DFT results

- amorphous InGaZnO4 of low density (5.53 g/cm³), In atom (bonded to 5 O and 1 H; to 5 O without the defect; 2.11 Å from the defect) at an O vacancy holding two H (charge 0; as two H on metals; the missing O was bonded to 3 In and 1 Ga; nearest metals Ga at 1.9 Å, In at 2.3 Å, In at 2.4 Å, In at 2.8 Å and In at 3.6 Å): LAK on r2SCAN geometries (remark: such values missed their lab check, which had only other elements; a learned potential made the glass; includes a lasting rearrangement of the glass) C_Q(¹¹⁵In) 271 MHz